Simulation summary

* Ti2FeIr (space group P4/mmm): PBEsol total magnetic moment per atom 0.16 Bohr magnetons per atom
* Hg$_{2}$Zn$_{2}$STe$_{3}$ (space group R3m): r2SCAN mean atomic volume 29.6 A^3/atom
* In3BAs4 (space group Cm): r2SCAN G$_{VRH}$ 30.74 GPa, E$_{VRH}$ 79.81 GPa, Poisson's ratio (Hill) 0.298, estimated Vickers hardness (empirical correlation) 4.642 GPa, longitudinal wave speed c$_{L}$ in a polycrystal 4.372 km s⁻¹, transverse acoustic velocity v$_{T}$ in polycrystalline form 2.345 km s⁻¹
* B$_{3}$N$_{2}$P (space group Fmm2): rev-vdW-DF2 E$_{onset}$ (α = 10 μm⁻¹) 2.239 eV, optical reflectivity at a wavelength of 589 nm 32.56 %, RI at 589 nm 3.655, extinction coefficient k at 589 nm 0.091, RI at 193 nm 1.723, extinction coefficient k at 193 nm 0.746